Simulation summary

* Sc3InO6 (R3): MACE-MPA-0 (machine-learned potential) VRH shear modulus G 76.41 GPa, E_VRH 198.4 GPa, highest Gamma-point phonon wavenumber of the calculated cell 606.7 cm-1, ΔE_mix vs. R-3c In2O3 and R-3c Sc2O3 5.054 meV atom⁻¹, ν_VRH 0.298, speed of sound (longitudinal, polycrystalline) 7.548 km s⁻¹
* InGa3Se3S (P3m1, trigonal), neutral vacant sulfur site (Va_S), 32-atom cell: PBE0 (remark: doubtful) computed maximum bandgap in the neighbourhood of the Fermi energy 1.164 eV